crystal & space group & theory & minimum optical phonon frequency ω$_{min}$ at the Γ point (imaginary modes negative) [1/cm] \\
\hline
ordered In$_{0.8}$Ga$_{0.2}$P & R3m & DFT (PBEsol) & 39.43 \\